*BH2N(C(CH3)(NCH3))(CH3) → *Me-amd + *BH2 over Ru(10-11), Me-amd: N,N'-dimethylacetamidinate; optB88-vdW//rev-vdW-DF2 (remark: the same calculation in rev-vdW-DF2 missed its lab check; a lower, chelated state may have been missed); activation barrier from the adsorbed reactant 1.16 eV
elementary step *Ni(CH2CHCH2) → *Ni(CH2CHCH) + *H on the Ni/Si-terminated (010) facet of NiSi in the cell setting with b < a < c; rev-vdW-DF2 (remark: this method missed its lab check); activation barrier from the adsorbed reactant 0.77 eV
reaction Ni(CH2CHCH2)(Cp)* → Ni(CH2CHCH)(Cp)* + H* on Ni-terminated δ-Ni2Si(100) (axes b < a < c) precovered with 7.6 H per nm², A = 1.05 nm²; r²SCAN+rVV10//rev-vdW-DF2 (remark: the same calculation in rev-vdW-DF2 missed its lab check on clean surfaces' barriers; the layer rearranges into a higher form than its reference, and a lower one may exist; an adsorbate's ring lies on the surface, and has nearly left its metal; the barrier may be too high, as the path starts above the reactants' lowest state); activation barrier from the adsorbed reactant 1.02 eV
NbCl5(a) → NbCl4(a) + Cl(a) on Si-terminated NbSi2(10-12) predosed to a coverage of 5.2 I atoms/nm², A = 1.53 nm²; optB88-vdW//rev-vdW-DF2 (remark: the same calculation in rev-vdW-DF2 missed its lab check on clean surfaces' barriers; only an estimate, as no saddle converged); activation barrier from the adsorbed reactant 0.24 eV
CH3OH(ads) → CH3O(ads) + H(ads) on Ir(111) at an O precoverage of 9.7 nm⁻², A = 1.03 nm²; RPBE//rev-vdW-DF2 (remark: the layer rearranges into a higher form than its reference, and a lower one may exist; the barrier may be too high, as the path starts above the reactants' lowest state; the search may have missed a lower arrangement of the layer; the reactant is unbound in this method, so this means little); activation barrier from the adsorbed reactant 1.45 eV
CoH(PF3)4* dissociation to CoH(PF3)3* and PF3* on the Si-terminated CoSi2(111) surface at a precoverage of 5.4 Cl nm⁻², A = 1.49 nm²; RPBE//rev-vdW-DF2 (remark: the barrier may be too high, as the path starts above the reactants' lowest state; only an estimate, as no saddle converged; the reactant is unbound in this method, so this means little); activation barrier from the adsorbed reactant 2.78 eV
reaction Rh(cod)(Cp)* → Rh(cyclo[CH2CH2CHCHCH2CHCHCH])(Cp)* + H* on Rh(211) precovered with 11.2 H per nm², 1.78 nm² cell, cod: 1,5-cyclooctadiene; rev-vdW-DF2 (remark: this method missed its lab check on clean surfaces' barriers; an adsorbate's ring lies on the surface, and has nearly left its metal; the barrier may be too high, as the path starts above the reactants' lowest state); activation barrier from the adsorbed reactant 0.65 eV
H atom transfer from adsorbed CH3CH(CH3)NCCH3 to the Al-terminated Ni2Al3(10-11) surface, leaving CH3C(CH3)NCCH3*; optB88-vdW//rev-vdW-DF2 (remark: the same calculation in rev-vdW-DF2 missed its lab check); activation barrier from the adsorbed reactant 1.19 eV
AlH(CH3)2* → AlH(CH3)* + CH3* on the Al/Ir-terminated IrAl(110) surface with 3.9 preadsorbed Al atoms/nm², A = 1.02 nm²; optB88-vdW//rev-vdW-DF2 (remark: the same calculation in rev-vdW-DF2 missed its lab check on clean surfaces' barriers; it may split as it lands; the saddle is mainly another motion than the bond's breaking); activation barrier from the adsorbed reactant 0.75 eV
the reaction Si2Cl6* → 2 SiCl3* on Si-terminated PtSi(011) (axes b < a < c) precovered with 3.8 CH3 per nm², 1.58 nm² cell; rev-vdW-DF2 (remark: this method missed its lab check on clean surfaces' barriers; the path may rise further; only an estimate, as no saddle converged; further bonds break past the saddle); activation barrier from the adsorbed reactant 0.49 eV; energy of the transition state relative to the gas-phase reactant -0.09 eV
reaction ZrCp2Cl2* → ZrCp2Cl* + Cl* on Si-terminated ZrSi2(021) (axes c < a < b); optB88-vdW//rev-vdW-DF2 (remark: the same calculation in rev-vdW-DF2 missed its lab check; DFT didn't follow the whole path); activation barrier from the adsorbed reactant 0.33 eV; energy of the transition state relative to the gas-phase reactant -0.88 eV
dissociation of adsorbed Si2Cl6 into 2 adsorbed SiCl3 on the Si-terminated Mo3Si(110) surface precovered with 5.9 Br per nm², A = 1.35 nm²; r²SCAN+rVV10//rev-vdW-DF2 (remark: the same calculation in rev-vdW-DF2 missed its lab check on clean surfaces' barriers; the layer rearranges into a higher form than its reference, and a lower one may exist; a lower path may have been missed; further bonds break past the saddle); activation barrier from the adsorbed reactant 2.61 eV; energy of the transition state relative to the gas-phase reactant 2.14 eV
reaction Cu(hfac)(vtms)* → Cu(hfac)* + vtms* on Al-terminated θ-CuAl2(001) precovered with 13.7 H per nm², 1.83 nm² cell, hfac: hexafluoroacetylacetonate, vtms: vinyltrimethylsilane, SiC5H12; optB88-vdW//rev-vdW-DF2 (remark: the same calculation in rev-vdW-DF2 missed its lab check on clean surfaces' barriers; the surface itself rearranges; the layer rearranges into a higher form than its reference, and a lower one may exist; it may split as it lands; the barrier may be far too high, as the path may not begin at the reactant's lowest pose; the saddle has no imaginary mode on a rigid slab; may include a further rebuilding of the surface; further bonds break past the saddle); activation barrier from the adsorbed reactant 1.36 eV
elementary step SiH2I2* → SiHI2* + H* on the Si termination of tetragonal MoSi2(112) at 6.5 nm⁻² Br precoverage, A = 1.24 nm²; rev-vdW-DF2 (remark: this method missed its lab check on clean surfaces' barriers; the surface itself rearranges; the layer has a lower arrangement that the search missed; the layer rearranges into a higher form than its reference, and a lower one may exist); activation barrier from the adsorbed reactant 1.56 eV
reaction Al(C2H5)3* → Al(C2H5)2* + C2H5* on Al-terminated RuAl(100) precovered with 2.5 Me-amd per nm², 1.61 nm² cell, Me-amd: N,N'-dimethylacetamidinate; r²SCAN+rVV10//rev-vdW-DF2 (remark: the same calculation in rev-vdW-DF2 missed its lab check on clean surfaces' barriers; the layer rearranges into a higher form than its reference, and a lower one may exist); activation barrier from the adsorbed reactant 1.04 eV; energy of the transition state relative to the gas-phase reactant -0.24 eV
reaction Hf(CpH)Cl2* → HfCl2* + CpH* on Hf/N-terminated HfN(100); rev-vdW-DF2 (remark: this method missed its lab check; only an estimate, as no saddle converged); activation barrier from the adsorbed reactant 1.02 eV
the reaction Al(C2H5)2(Cp)* → Al(C2H5)2* + (Cp)* on Al-terminated D023-ZrAl3(110); r²SCAN+rVV10//rev-vdW-DF2 (remark: the same calculation in rev-vdW-DF2 missed its lab check; a reactant or product has no intact minimum); activation barrier from the adsorbed reactant 0.61 eV; energy of the transition state relative to the gas-phase reactant -0.94 eV
HCOOH* → COOH* + H* on Mo(321) precovered with 3.0 (CH3)3CN/nm², A = 1.67 nm²; r²SCAN+rVV10//rev-vdW-DF2 (remark: the same calculation in rev-vdW-DF2 missed its lab check on clean surfaces' barriers; the layer rearranges into a lower form than its reference; the layer has a lower arrangement that the search missed; counts from the reactant's rearranged layer; the search may have missed a lower arrangement of the layer); activation barrier from the adsorbed reactant 0.10 eV; reverse activation barrier from the separately adsorbed products 0.91 eV
reaction Ti(C6H6)* → Ti(cyclo[CCHCHCHCHCH])* + H* on Si/Ti-terminated Ti5Si3(0001); rev-vdW-DF2 (remark: this method missed its lab check; the program warned about an electronic state); activation barrier from the adsorbed reactant 0.76 eV
the reaction cyclo[C(C)CHCHCHCH]* → CHCHC(C)CHCH* on Si-terminated HfSi(210) (axes b < c < a); rev-vdW-DF2 (remark: this method missed its lab check); activation barrier from the adsorbed reactant 1.36 eV
dissociation of adsorbed SiH4 into SiH3* and H* on Si-terminated TaSi2(10-12) bearing 3.9 N(CH3)2 per nm², A = 1.53 nm²; r²SCAN+rVV10//rev-vdW-DF2 (remark: the same calculation in rev-vdW-DF2 missed its lab check on clean surfaces' barriers; the layer rearranges into a higher form than its reference, and a lower one may exist); activation barrier from the adsorbed reactant 0.08 eV; energy of the transition state relative to the gas-phase reactant -0.28 eV; energy of the transition state less that on the clean surface, both relative to the gas 0.57 eV
H atom transfer from adsorbed CH3CHCH2 to the Al-terminated NiAl(100) surface, leaving CH3CHCH*; optB88-vdW//rev-vdW-DF2 (remark: the same calculation in rev-vdW-DF2 missed its lab check); activation barrier from the adsorbed reactant 1.24 eV; energy of the transition state relative to the gas-phase reactant -0.53 eV
Al(C2H5)3* dissociation to Al(C2H5)2* and C2H5* on the Al-terminated Al3Ta(110) surface at a precoverage of 5.7 Br nm⁻², A = 1.4 nm²; r²SCAN+rVV10//rev-vdW-DF2 (remark: the same calculation in rev-vdW-DF2 missed its lab check on clean surfaces' barriers; an adsorbed state may be short-lived; the barrier may be far too high, as the path may not begin at the reactant's lowest pose; the layer rearranges into a higher form than its reference, and a lower one may exist; only an estimate, as no saddle converged); activation barrier from the adsorbed reactant 0.64 eV